fluorine-terminated alpha-Al₂O₃(0001) with 15.3 bridging fluorine atoms per square nanometer, surface Al atom (bonded to 2 F and 3 O, and to O of the adsorbate; 0.8 Å below the adsorbate-free surface's top heavy atom; one of 2 alike) beside reacted atomic O (turned into FO (with F from the slab, on Al)), coverage 0.73 × 10¹⁴ cm⁻²; r2SCAN ΔSCF on r2SCAN+rVV10 geometries (remark: its lab check passed, but had no case like this; other products may be lower); aluminum 2p3/2 core-electron binding energy shift (ΔCEBE) from the same level in the substrate 0.18 eV; Al 2p3/2 initial-state shift vs. the substrate line -0.14 eV; core-hole screening contribution to the Al 2p3/2 BE shift relative to the substrate signal 0.32 eV